Computed values

- Pca2_1 ZrO2 (101) slab in vacuum (3 cation layers), uncapped clean surfaces, c-axis polar, sides named for the polarization inherited from the bulk on cutting: r2SCAN+rVV10 (remark: not checked against measurements; the film left that phase as it relaxed, and what it became depends on the search; the k-mesh can miss a band edge) ionization potential E_vac − E_VBM at the positively polarized surface 6.99 eV, IP on the negative side of the polarization 6.99 eV, EA (positive polar face) 3.18 eV, χ (P⁻ surface) 3.17 eV, calculated band gap (counting any surface states) 3.82 eV